Computed values

With r2SCAN meta-GGA, we obtain for the (010) surface of Ba6Mg2In (Fmmm) (14.9 Å film) a mean nearest-neighbour distance of 3.647 Å, a film thickness (nucleus to nucleus) of 11.98 Å and a minimum distance between any two atoms of 3.593 Å.

Calculations on the (101̄0) Y₃PtIn₅ surface (P6̄2m) (6.4 Å slab) with r2SCAN meta-GGA yield a mean nearest-neighbour distance of 2.900 Å, a film thickness (nucleus to nucleus) of 4.978 Å and a minimum distance between any two atoms of 2.811 Å.

Calculations on a two-dimensional crystal of VSe₂ (R3m) (layer count 3) with r2SCAN+D3(BJ) yield a mean nearest-neighbour distance of 2.489 Å, a thickness d from the bottommost to the topmost atom of 15.87 Å and an average layer-to-layer distance of 6.352 Å.

Calculations on the (110) pyrite-type RuS₂ surface (7.9 Å slab) with DFT (PBEsol) yield a mean nearest-neighbour distance of 2.202 Å, a film thickness (nucleus to nucleus) of 7.630 Å and a minimum distance between any two atoms of 2.142 Å.

With HSE06 hybrid DFT, we obtain for the (100) Pb₂OF₂ surface (P4₂/nmc) (12.3 Å slab) a mean nearest-neighbour distance of 2.310 Å, a film thickness (nucleus to nucleus) of 12.38 Å and a minimum distance between any two atoms of 2.220 Å.

Calculations on the (100) surface of PbSe2 (I4/mcm) (9.6 Å film) with r2SCAN meta-GGA yield a mean nearest-neighbour distance of 2.613 Å, a film thickness (nucleus to nucleus) of 7.937 Å and a minimum distance between any two atoms of 2.369 Å.

Calculations on the (001) Nb₂VC₂ surface (C2/m) (5.5 Å slab) with r2SCAN meta-GGA yield a mean nearest-neighbour distance of 1.978 Å, a film thickness (nucleus to nucleus) of 4.140 Å and a minimum distance between any two atoms of 1.861 Å.

Calculations on the (100) Na₂CdTiO₄ surface (I4̄) (7.6 Å slab) with HSE06 hybrid DFT yield a mean nearest-neighbour distance of 1.941 Å, a film thickness (nucleus to nucleus) of 7.030 Å and a minimum distance between any two atoms of 1.700 Å.

Calculations on the (101̄0) Hf₂NiAsP surface (P6₃/mmc) (9.8 Å slab) with r2SCAN meta-GGA yield a mean nearest-neighbour distance of 2.431 Å, a film thickness (nucleus to nucleus) of 8.394 Å and a minimum distance between any two atoms of 2.098 Å.

With r2SCAN meta-GGA, we obtain for the (112̄0) GaGeSb surface (R3̄m) (8.4 Å slab) a mean nearest-neighbour distance of 2.511 Å, a film thickness (nucleus to nucleus) of 7.118 Å and a minimum distance between any two atoms of 2.440 Å.

With DFT (PBEsol), we obtain for the (010) Sr₄Cu₂Al₃ surface (C2/m) (8.0 Å slab) a mean nearest-neighbour distance of 2.747 Å, a film thickness (nucleus to nucleus) of 8.082 Å and a minimum distance between any two atoms of 2.383 Å.

With r2SCAN meta-GGA, we obtain for the (0001) YbAl₂Ge₂ surface (P3̄m1) (13.5 Å slab) a mean nearest-neighbour distance of 2.585 Å and a minimum distance between any two atoms of 2.443 Å.

Calculations on a (101̄0)-cut slab of MgLaCu₂ (thickness ≈ 8 Å, Au substituted for the outermost Cu) with DFT (PBEsol) yield a mean nearest-neighbour distance of 2.754 Å, a thickness d from the bottommost to the topmost atom of 6.466 Å and a nearest-neighbour separation between a substitutional atom and the host film of 2.664 Å.

With DFT (PBEsol), we obtain for the (001) Pt₂Ni₅ surface (I4/mmm) (12.0 Å slab) a mean nearest-neighbour distance of 2.471 Å, a film thickness (nucleus to nucleus) of 9.785 Å and a minimum distance between any two atoms of 2.430 Å.

With r2SCAN meta-GGA, we obtain for the (112̄0) Ir₂InO₆ surface (P3̄1m) (10.2 Å slab) a mean nearest-neighbour distance of 1.961 Å, a film thickness (nucleus to nucleus) of 9.600 Å and a minimum distance between any two atoms of 1.843 Å.

Calculations on the (010) SnO surface (P2₁2₁2₁) (8.2 Å slab) with HSE06 hybrid DFT yield a mean nearest-neighbour distance of 2.027 Å, a film thickness (nucleus to nucleus) of 7.483 Å and a minimum distance between any two atoms of 1.970 Å.

Calculations on the (10-10) surface of Ru2Ir2CuAl3 (R-3m) (6.1 Å film) with DFT (PBEsol) yield a mean nearest-neighbour distance of 2.483 Å, a film thickness (nucleus to nucleus) of 5.030 Å and a minimum distance between any two atoms of 2.352 Å.

Calculations on the (101̄0) BaLaTe₂ surface (R3̄m) (5.4 Å slab) with r2SCAN meta-GGA yield a mean nearest-neighbour distance of 3.253 Å, a film thickness (nucleus to nucleus) of 7.732 Å and a minimum distance between any two atoms of 3.097 Å.

Calculations on the (112̄0) La₄InGa₃ surface (R3̄m) (5.3 Å slab) with r2SCAN meta-GGA yield a mean nearest-neighbour distance of 3.221 Å and a minimum distance between any two atoms of 3.181 Å.

With DFT (PBEsol), we obtain for the (100) UFe₂CSi surface (Cmcm) (7.3 Å slab) a mean nearest-neighbour distance of 2.014 Å, a film thickness (nucleus to nucleus) of 6.021 Å and a minimum distance between any two atoms of 1.732 Å.

Calculations on the (100) SrCuIn₃ surface (I4mm) (6.7 Å slab) with r2SCAN meta-GGA yield a mean nearest-neighbour distance of 2.797 Å, a film thickness (nucleus to nucleus) of 4.963 Å and a minimum distance between any two atoms of 2.597 Å.

With DFT (PBEsol), we obtain for a (010)-cut slab of AuAg₄Sn (film thickness ~9 Å, plane indexed on the ordered lattice, In replacing the outermost Sn atoms) a mean nearest-neighbour distance of 2.778 Å, a thickness d from the bottommost to the topmost atom of 7.743 Å and a nearest-neighbour separation between a substitutional atom and the host film of 2.848 Å.

With r2SCAN meta-GGA, we obtain for the (100) RhPt₅ surface (Cmmm) (5.8 Å slab) a mean nearest-neighbour distance of 2.708 Å, a film thickness (nucleus to nucleus) of 3.786 Å and a minimum distance between any two atoms of 2.688 Å.

With r2SCAN meta-GGA, we obtain for the (112̄0) NiAuSnSb surface (P3m1) (4.1 Å slab) a mean nearest-neighbour distance of 2.529 Å, a film thickness (nucleus to nucleus) of 2.760 Å and a minimum distance between any two atoms of 2.468 Å.

With r2SCAN meta-GGA, we obtain for the (100) Sc₂Pt₅Zn surface (Pbam) (5.6 Å slab) a mean nearest-neighbour distance of 2.586 Å, a film thickness (nucleus to nucleus) of 4.795 Å and a minimum distance between any two atoms of 2.534 Å.

Calculations on the (100) Rb₂NiAs₂ surface (Cmcm) (10.2 Å slab) with DFT (PBEsol) yield a mean nearest-neighbour distance of 2.737 Å, a film thickness (nucleus to nucleus) of 9.118 Å and a minimum distance between any two atoms of 2.327 Å.

With DFT (PBEsol), we obtain for a (001)-cut slab of ZrWSi (film thickness ~8 Å, plane indexed on the ordered lattice, Hf replacing the outermost Zr atoms) a mean nearest-neighbour distance of 2.583 Å, a thickness d from the bottommost to the topmost atom of 6.439 Å and a nearest-neighbour separation between a substitutional atom and the host film of 2.732 Å.

Calculations on the (112̄0) In₂GaPSb₂ surface (P3m1) (8.7 Å slab) with r2SCAN meta-GGA yield a mean nearest-neighbour distance of 2.598 Å, a film thickness (nucleus to nucleus) of 7.671 Å and a minimum distance between any two atoms of 2.522 Å.

With r2SCAN meta-GGA, we obtain for the (110) Nb₅WMn₄ surface (P4/mmm) (8.7 Å slab) a mean nearest-neighbour distance of 2.645 Å, a film thickness (nucleus to nucleus) of 6.949 Å and a minimum distance between any two atoms of 2.596 Å.

Calculations on a two-dimensional crystal of Pt₃TeS₂Se₃ (Cm) (layer count 3) with r2SCAN+D3(BJ) yield a mean nearest-neighbour distance of 2.469 Å, a thickness d from the bottommost to the topmost atom of 13.59 Å and an average layer-to-layer distance of 5.388 Å.

Calculations on the (100) SrMnNiGe₂ surface (I4̄m2) (4.1 Å slab) with DFT (PBEsol) yield a mean nearest-neighbour distance of 2.520 Å, a film thickness (nucleus to nucleus) of 2.945 Å and a minimum distance between any two atoms of 2.359 Å.

Calculations on the (100) surface of Fr2RbNbTe4 (I-42m) (9.2 Å film) with HSE06 hybrid DFT (remark: doubtful: the cells may differ in a second way, such as a distortion that only some of them made, so their differences needn't come from the stated change) yield a mean nearest-neighbour distance of 3.059 Å and a film thickness (nucleus to nucleus) of 7.985 Å.